Q: What does PBEsol on HSE06 geometries give for the Ru_i defect in sapphire (Al2O3) (charge +3, spin 1/2, about C1 symmetry, nucleus: O with 4 Al at 1.88 to 2.17 Å and 1 Ru at 2.05 Å, 2.05 Å from the atom with the most spin)?
A: The isotropic ¹⁷O HFCC is -0.34 MHz, the uniaxial hyperfine constant b of the oxygen-17 nucleus (A∥ = a + 2b) is -5.39 MHz, the ¹⁷O C_Q is -2.99 MHz and the spin density integrated over the atom's Voronoi cell is 0.036 electrons.

Q: What does r2SCAN on HSE06 geometries give for a nearest-neighbor Ti_Hf–O_i pair in polar orthorhombic HfO2 (space group Pca2_1) (charge +1, spin 1/2, about C1 symmetry, nucleus: O with 1 O at 1.31 Å, 1 Ti at 2.05 Å and 1 Hf at 2.25 Å, part of the defect, 1.31 Å from the atom with the most spin) (remark: this charge is never the stable one; the electron may be partly the host's own; in a test radical the isotropic part was over 25% off the all-electron value)?
A: The isotropic ¹⁷O HFCC is -46.2 MHz and the uniaxial hyperfine constant b of the oxygen-17 nucleus (A∥ = a + 2b) is -63.0 MHz.